With GFN1-xTB (tight binding), we obtain for SnSi3 (No. 42) ((001)-plane biaxial strain: -0.5%) a volume of 25.3 Å³ per atom. Calculations on Ge3C (No. 115) with PET-OMAD-S (machine-learned potential) yield a volume of 16.8 Å³ per atom.